At the r2SCAN level, a manganese substitutional on cobalt (Mn_Co) (site 1 of 2) in Co₃NiSi₈ in P4/mmm (1 in 12) shows a substitution energy of 1.7 eV.
According to HSE06, an yttrium substitutional on strontium (Y_Sr) (12-fold site) in Sr₃Zn₂Sn₂ in C2/m (1 in 15) (remark: doubtful: it includes the strain energy of another functional's geometry) has a substitution energy of 0.0 eV.
According to r2SCAN, a nickel substitutional on manganese (Ni_Mn) in Y₂MnPt₃Si₄ in P4̄m2 (1 in 4) (remark: doubtful: the cells may be in different spin or electronic states, so their differences needn't come from the stated change) has a substitution energy of -3.1 eV.
At the r2SCAN level, a barium substitutional on calcium (Ba_Ca) in Ca₂CoC in I4̄2d (1 in 12) shows a substitution energy of 0.6 eV.
According to PET-OMat-S (machine-learned potential), Pt substituting for Co in B2 CoAl in Pm-3m (1 in 16) has a substitution energy of -0.4 eV.
According to HSE06, Sn substituting for Nb (site 1 of 2) in CoNb3S6 in P6322 (1 in 12) (remark: doubtful: it includes the strain energy of another functional's geometry) has a substitution energy of 5.7 eV.
According to r2SCAN, Ti substituting for V (site 1 of 5) in V11Ru in C2/m (1 in 22) has a substitution energy of 0.4 eV.
At the LDA level, a titanium substitutional on zirconium (Ti_Zr) in Zr₂Al₃ in Fdd2 (1 in 12) (remark: doubtful: it includes the strain energy of another functional's geometry) shows a substitution energy of 0.5 eV.
At the r2SCAN level, a bromine substitutional on oxygen (Br_O) (site 2 of 2) in La₃BiO₆ in R3̄ (1 in 24) shows a substitution energy of 2.4 eV.
According to r2SCAN, a niobium substitutional on zirconium (Nb_Zr) in ZrTi₃Au₄ in P4mm (1 in 4) has a substitution energy of 0.7 eV.
According to r²SCAN+D3(BJ)-ATM, a strontium substitutional on scandium (Sr_Sc) (site 1 of 2) in cubic scandium oxide in Ia3̄ (1 in 16) has a substitution energy of 5.4 eV.
According to r2SCAN, a gold substitutional on copper (Au_Cu) in CaCu₃Ir₄O₁₂ in Im3̄ (1 in 6) has a substitution energy of 1.6 eV.
According to LDA, a bismuth substitutional on mercury (Bi_Hg) (3-fold site) in Cs₂Hg₃Sn₂S₈ in P1̄ (1 in 6) (remark: doubtful: it includes the strain energy of another functional's geometry) has a substitution energy of 0.9 eV.
According to HSE06, a thallium substitutional on aluminum (Tl_Al) (next to 6 Al and 6 Mn) in MnAl₂ in Cmcm (1 in 24) (remark: not the ground state; doubtful) has a substitution energy of 1.3 eV.
At the r2SCAN level, a nickel substitutional on cobalt (Ni_Co) in Ru₃CoAl₄ in P4/mmm (1 in 4) shows a substitution energy of -0.5 eV.
At the PBEsol level, a selenium substitutional on tellurium (Se_Te) (site 2 of 3) in Zn₂STe in Cm (1 in 9) shows a substitution energy of -0.8 eV.
According to LDA, Sn substituting for Ga (site 2 of 3) in La2CuGa4Al3 in C222 (1 in 12) (remark: doubtful: it includes the strain energy of another functional's geometry) has a substitution energy of 0.9 eV.
According to HSE06, a tin substitutional on indium (Sn_In) (site 5 of 5) in In₅GaAs₃Sb₃ in Pmm2 (1 in 10) (remark: doubtful: it includes the strain energy of another functional's geometry) has a substitution energy of 1.0 eV.
At the r2SCAN level, Cr substituting for Mo in A15 Mo3Sn in Pm-3n (1 in 24) shows a substitution energy of 0.8 eV.
At the MACE-MPA-0 (machine-learned potential) level, a niobium substitutional on tungsten (Nb_W) in CrWN₂ in Cm (1 in 8) shows a substitution energy of -1.4 eV.
According to r2SCAN, a phosphorus substitutional on nitrogen (P_N) in Fe₇InN₂ in Fm3̄m (1 in 8) has a substitution energy of 1.6 eV.
According to PBEsol, an oxygen substitutional on nitrogen (O_N) (next to 2 Ti and 4 Zr) in HfZr₄TiN₆ in Pm (1 in 12) has a substitution energy of -1.6 eV.
At the HSE06 level, a cadmium substitutional on zinc (Cd_Zn) (next to 4 Te) in HgZnSeTe in P4̄m2 (1 in 8) shows a substitution energy of 0.1 eV.
According to BLYP, a tantalum substitutional on indium (Ta_In) in PtIn₂ in Fm3̄m (1 in 16) (remark: doubtful: it includes the strain energy of another functional's geometry) has a substitution energy of 0.4 eV.